According to DFT (LDA), ordered Sn0.25Si0.75O2 [C2/m] has an orientationally averaged effective hole mass (harmonic average) of 1.428 m_0.

At the DFT-PBE level, CuInSSe [R3m] (+1% uniaxial strain along [11-20]) shows an atomic volume of 23.6 Å³/atom.

At the PET-OMAD-S+D3(BJ) (machine-learned potential) level, Ge2SiN4 [P2_1/m] ((001) biaxial strain, ε∥ = +2.4%, ε⊥ = 0) shows a ΔE vs. the undeformed cell of 19.12 meV per atom and an average in-plane normal stress (+ tensile, − compressive) of 10.54 GPa.

According to DFT-PBE, CuPt-ordered Ga2AsSb [R3m] has a softest optical mode frequency at q = 0 (negative if unstable) of 49.65 1/cm.

According to DFT (LDA), NbNiSi [F-43m] has an E_form of -0.44 eV atom⁻¹.

At the DFT-r2SCAN level, Sr2MnNiO5 [Ima2] shows a maximum site-projected spin moment of 3.430 μ_B.

At the DFT-r2SCAN level, TiW2B6 [R-3m] (remark: doubtful: it includes the strain energy of another functional's geometry) shows an E_form of -0.45 eV atom⁻¹.

According to DFT-PBEsol, Hf2WSiO8 [Pm] has a mean density of states in a window of roughly ±0.4 eV centred on EF of 0.234 states/eV per atom.